{"compound": "tetragonal CuLa₂Pt₃Si₄", "space_group": "P4̄m2", "system": "(001) surface, terminated by Pt over 2 Si", "method": "r2SCAN", "work function [eV]": 4.88}